Calculated properties

compound, case, theory, remark, result
step in which adsorbed CH2CH and adsorbed O react to give adsorbed CH2C and adsorbed OH on Rh(211), -, RPBE//rev-vdW-DF2, -, E_act vs. separately adsorbed reactants 1.21 eV
reaction SiF3(CH3) + H2O → CH4 + SiF3(OH) in aqueous solution, "1 M undissociated species in pure water, implicit solvent only", LC-ωPBE-D3(BJ)/SMD//B3LYP-D4, checked against only a few measurements, Δ_rG(25 °C) -76.2 kJ/mol